| Compound | Symmetry | Functional | Result |
|---|---|---|---|
| intermetallic Hf3Ag | Pm-3n, No. 223 | DFT (r2SCAN) | avg. Bader vol. (Hf) 18.9 Å³; avg. Bader vol. (Ag) 25.4 Å³ |
| intermetallic HoAgSn | P6_3mc, No. 186 | DFT (r2SCAN) | B0 80 GPa |
| KMg2Cd2As3 (potassium magnesium cadmium arsenide) | R-3m, No. 166 | r²SCAN+rVV10 | abs(CQ) for Mg 7.42 MHz; maximum magnesium nuclear quadrupole resonance (NQR) frequency 2.23 MHz; EFG Vzz (Cd) 18.0 ×10²¹ V/m²; (Vxx − Vyy)/Vzz at the Cd site 0.00 |
| intermetallic La2Ag3In4Al | P-4m2, No. 115 | DFT (r2SCAN) | hyperbolic window width 0.00 eV; interband ε2 averaged over 800–2500 nm 29 |
| intermetallic Sr6Ag2Au | P2_1/c, No. 14 | DFT (r2SCAN) | average net Bader charge per Sr atom 1.03 e; average net Bader charge per Ag atom -2.08 e; average net Bader charge per Au atom -2.04 e |
| NaSbBr2F4 | P42/m | DFT (r2SCAN) | nearest-neighbour bond length d(Sb–F) 1.93 Å; nearest-neighbour bond length d(Na–F) 2.31 Å; nearest-neighbour bond length d(Sb–Br) 2.48 Å |
| Bi2ILuO4 | P4/mmm, No. 123 | hybrid DFT (HSE06) | calculated energy gap 2.2 eV |
| In2Ir2PdSnY3 | Amm2, No. 38 | DFT (r2SCAN) | average net Bader charge per Y atom 1.71 e; average net Bader charge per Ir atom -1.92 e; average net Bader charge per Pd atom -1.19 e; average net Bader charge per In atom -0.01 e; average net Bader charge per Sn atom -0.08 e |